DFT-r2SCAN gives ScZr₃Sn in P1̄, #2 a states at the Fermi level of 0.74 per eV per atom.

DFT-r2SCAN gives Zr₄P₃S in R3̄m, #166 a states at the Fermi level of 0.42 per eV per atom.

DFT-r2SCAN predicts that Fe3CoPt6 in P21/m has a states at the Fermi level of 0.51 per eV per atom.

DFT-r2SCAN predicts that LaZrPd₂Sb₂ in P3̄m1, #164 has a states at the Fermi level of 0.21 per eV per atom.

DFT-r2SCAN gives CaLa₆Mg₂ in C2/m, #12 a states at the Fermi level of 0.88 per eV per atom.

DFT-r2SCAN gives MoCu₅ in P4/mmm, #123 a states at the Fermi level of 0.43 per eV per atom.

DFT-r2SCAN gives In₄Sn₄Bi in I4/mmm, #139 a states at the Fermi level of 0.46 per eV per atom.

r2SCAN+rVV10 gives Y₈Bi₃Sb₃ in C2, #5 a states at the Fermi level of 0.47 per eV per atom.

r2SCAN+rVV10 gives AgGeTe₂ in Pmn2₁, #31 a states at the Fermi level of 0.47 per eV per atom.

DFT-r2SCAN predicts that WCo₃ in P6̄m2, #187 has a states at the Fermi level of 0.93 per eV per atom.

DFT-r2SCAN gives MgHf in R-3m a states at the Fermi level of 0.54 per eV per atom.

DFT-r2SCAN gives Ti2V2Mo3 in C2/m a states at the Fermi level of 0.91 per eV per atom.

DFT-r2SCAN predicts that In₄GaSn in P4/mmm, #123 has a states at the Fermi level of 0.44 per eV per atom.

DFT-r2SCAN gives ZrTiFe₂ in Fm3̄m, #225 a states at the Fermi level of 0.73 per eV per atom.

DFT-r2SCAN gives HfIrAuZn in I4̄m2, #119 a states at the Fermi level of 0.14 per eV per atom.

DFT-r2SCAN predicts that Y2Ir4CuGa3 in P-4m2 has a states at the Fermi level of 0.41 per eV per atom.

DFT-r2SCAN predicts that Zn₄Al₅ in I4/mmm, #139 has a states at the Fermi level of 0.35 per eV per atom.

r2SCAN+U+rVV10 predicts that Ag₂PbMnBr₈ in P2/m, #10 has a states at the Fermi level of 0.58 per eV per atom.

DFT-r2SCAN predicts that MgNiCuGa in F4̄3m, #216 has a states at the Fermi level of 0.36 per eV per atom.

DFT-r2SCAN gives Zr₃FeRh₂ in P4/mmm, #123 a states at the Fermi level of 0.71 per eV per atom.

DFT-r2SCAN predicts that Y5Fe2Ag in I4/mcm has a states at the Fermi level of 0.73 per eV per atom.

DFT-r2SCAN gives Ba₅Ga₂Al₃Pb in P6̄m2, #187 a states at the Fermi level of 0.24 per eV per atom.

DFT-r2SCAN predicts that LiZn₃F₈ in Cm, #8 has a states at the Fermi level of 0.26 per eV per atom.

DFT-r2SCAN predicts that Ca₃Pd₃Cu₂ in Cmcm, #63 has a states at the Fermi level of 0.35 per eV per atom.

DFT-r2SCAN predicts that Rh₂SbAs in Pmn2₁, #31 has a states at the Fermi level of 0.39 per eV per atom.

DFT-r2SCAN gives ThCu₂Sn₂ in P4/nmm, #129 a states at the Fermi level of 0.22 per eV per atom.

DFT-r2SCAN predicts that LaCu₂Ga in P6₃/mmc, #194 has a states at the Fermi level of 0.76 per eV per atom.

DFT-r2SCAN predicts that Nb₃V₃Rh₂ in Pmm2, #25 has a states at the Fermi level of 0.60 per eV per atom.

DFT-r2SCAN predicts that CaPd₂Zn₃ in Cmcm, #63 has a states at the Fermi level of 0.36 per eV per atom.

r2SCAN+rVV10 predicts that Ac2Ni2Se in R-3m has a states at the Fermi level of 0.82 per eV per atom.

DFT-r2SCAN gives Ca₂Au₉Sn in R3̄m, #166 a states at the Fermi level of 0.28 per eV per atom.

DFT-r2SCAN predicts that Ca₃Ni₇Ga₂ in R3̄m, #166 has a states at the Fermi level of 0.61 per eV per atom.